## scandium bismuth antimonide (Sc₃BiSb₂) in Immm, No. 71, spin-orbit: if heavy
the Boltzmann equation for a metal (r2SCAN, scaled by Ziman's formula, with PBEsol's spin-orbit correction) results
r2SCAN Ziman electron-phonon resistivity at 77 K, SOC-corrected where applicable: 2.99 micro-ohm cm

## yttrium iron cobalt silicide (Y₂FeCo₃Si₄) in C222, No. 21
DFT (r2SCAN) results
lowest principal resistivity ρ_min at room temperature (phonon scattering only): 8.20 micro-ohm cm
electrical resistivity anisotropy ratio (max/min): 2.55
ρ_ph(77 K) from Ziman's formula with r2SCAN: 1.37 micro-ohm cm
phonon-limited (1/ρ)(dρ/dT) at room temperature from r2SCAN: 0.402 % per K
r2SCAN Drude scattering time τ at room temperature: 23.8 fs
r2SCAN plasma frequency: 3.90 eV

## Mg-Al compound MgAl₅ in Cmcm, No. 63
DFT (r2SCAN) results
bandwidth of hyperbolic dispersion: 0.00 eV
chroma in the L*a*b* color space: 0.0
CIE L*: 97
redness (a*): 0.00
CIE b*: 0.0
lowest of the three principal plasma energies: 8.18 eV

## cobalt aluminum silicide (CoAl₆Si₂) in P-62m, No. 189
DFT (r2SCAN) results
magnetic moment per atom: 0.0 μ_B/atom